Compound, Symmetry, Case, Theory, Transition level above valence band (+2/0) [eV], Transition level below conduction band (+2/0) [eV]
ordered Ga0.125Al0.875N, No. 8, "boron dopant on a gallium site, alloy with ordered site occupancies", DD-RSH-CAM, 0.48, 5.51